First-principles data

With r²SCAN, we obtain for the (1 1 0) face of Al8Fe4Nd (I4/mmm, tetragonal) (terminated by 2 Al, with 2 Al and 2 Fe beneath and, on the other side, NdFe2-terminated, with 2 Al beneath) an average surface energy of the two slab faces of 1.88 J/m² and an average tensile surface stress (τ11 + τ22)/2 of 0.9 N/m.
Calculations on a random substitutional alloy of SrRhIr (Fd-3m, cubic) with r²SCAN yield an average volume per atom of 19.0 A^3/atom.
With r2SCAN+rVV10 with HSE06 band edges, we obtain for Eu on Ba's site in BaB2Se4 (Cccm) (in the growth that favours it most) a defect formation energy ΔHD,q (q = +1, EF = EV) of -0.18 eV and a defect formation energy ΔHD,q (q = 0, EF = EV) of 0.24 eV.
With r2SCAN+rVV10 with HSE06 band edges, we obtain for tin incorporated on the bismuth sublattice in BiSb7Te12 (C2/m, monoclinic) (in the growth that favours it most) a defect formation enthalpy with the Fermi energy at midgap of -0.23 eV.
Calculations on Sr on Hf's site next to W on Hf's site in HfZrO4 (Pc) (an ordered alloy) with HSE06 (remark: some electrons of Sr_Hf–W_Hf(-5) may be the host's own; Sr_Hf–W_Hf(-5) may not be converged) yield a metastable transition level ε(5−/4−) measured from the VBM of 5.14 eV and a metastable transition level ε(5−/4−) measured down from the CBM of 0.44 eV.
Calculations on the (1 0 0) face of Heusler InMnPd2 (terminated by half a layer of MnIn, with 2 Pd beneath) with r²SCAN yield a sphere-integrated magnetic moment of the topmost manganese atoms of 4.32 μB.
Calculations on a random substitutional alloy of ZnTe1−xSex (x = 0.756) (F-43m, cubic) with r2SCAN+rVV10 yield a formation energy from the elements of -0.74 eV per atom.
With HSE06, we obtain for Mn on Sr's site in Sr2O(CN2) (R-3m) (remark: further charges may be stable) a transition level ε(+/2+) measured from the VBM of 0.27 eV, a transition level ε(+/2+) measured down from the CBM of 4.64 eV, a transition level ε(0/+) measured from the VBM of 1.29 eV, a transition level ε(0/+) measured down from the CBM of 3.62 eV, a transition level ε(−/0) measured from the VBM of 4.47 eV and a transition level ε(−/0) measured down from the CBM of 0.44 eV.